{"formula": "Ba4MnFeTa2O12", "sg": "P42/mmc, tetragonal", "xc": "PBEsol with ACBN0's U's", "DFT+U band gap with Hubbard U values from ACBN0 [eV]": 0.35}